Simulation summary

Compound & Space group & Functional & Interband ε$_{2}$ at 0.5 eV & Interband ε$_{2}$ at 0.75 eV & Interband ε$_{2}$ at 1 eV & Interband ε$_{2}$ at 1.25 eV & Interband ε$_{2}$ at 1.5 eV & Interband ε$_{2}$ at 2 eV \\
\hline
ZrIrCu$_{2}$ & I4/mmm & r2SCAN & 17 & 12 & 8.8 & 12 & 14 & 20 \\
Sr2Sn2Bi & Cmmm & r2SCAN+rVV10 & 18 & 16 & 16 & 13 & 12 & 17 \\